DFT results

According to r²SCAN+rVV10, a small hole polaron in tetragonal Ag₂CdSiTe₄ (space group I4̄2m, No. 121) (remark: no self-trapped carrier was found) has a self-trapping energy EST of 0.00 eV. At the hybrid DFT (HSE06) level, C on As's site in Ba3(BO3)As (space group P63/mmc) shows a (+2/+1) thermodynamic transition level above the valence band edge of 0.15 eV, a (+2/+1) thermodynamic transition level below the conduction band edge of 2.14 eV, a (+1/0) thermodynamic transition level above the valence band edge of 0.81 eV, a (+1/0) thermodynamic transition level below the conduction band edge of 1.48 eV, a (0/-1) thermodynamic transition level above the valence band edge of 1.35 eV and a (0/-1) thermodynamic transition level below the conduction band edge of 0.95 eV. According to hybrid DFT (HSE06), the rosiaite-type SrSb₂O₆(101̄0) surface (top layer half a layer of SrO₂, then Sb, from the bulk band edges) has a valence band maximum below the vacuum level of 7.91 eV. At the DD-RSH-CAM level, Ca vacancy in CaTiSiO5 (space group C2/c) shows a (+1/-1) thermodynamic transition level above the valence band edge of 2.16 eV, a (+1/-1) thermodynamic transition level below the conduction band edge of 4.19 eV, a (-1/-2) thermodynamic transition level above the valence band edge of 2.58 eV and a (-1/-2) thermodynamic transition level below the conduction band edge of 3.77 eV.